First-principles data

When interstitial Fe in GaAlSb2 (P-4m2) (an ordered alloy, with the pure elements as reservoirs) is calculated with r²SCAN+rVV10 with HSE06 band edges (remark: a lower state may be missing; not checked against measurements), the formation energy with the Fermi level at midgap is 2.01 eV and the preferred defect charge q with the electron chemical potential at mid-gap is 1 e. When the Mg-As pair (Mg_Si–As_Si) in 4H-silicon carbide (4H polytype, charge -1, on the Si site with 4 C at 1.88 to 1.89 Å, atom: C with 2 Si at 1.83 to 1.84 Å, 1 As at 1.85 Å and 1 Mg at 2.09 Å, 1.8 Å from the defect) is calculated with r²SCAN ΔSCF (remark: such values missed their lab check), the C 1s BE shift referenced to the same crystallographic site in the pristine host is -0.80 eV, the C 1s core-level binding energy shift relative to the average over C sites in the perfect crystal is -0.82 eV, the initial-state contribution to the C 1s core-level shift relative to the same site in the perfect crystal is -0.72 eV and the final-state term of the C 1s CLS (referenced to the equivalent site in the defect-free bulk) is -0.08 eV.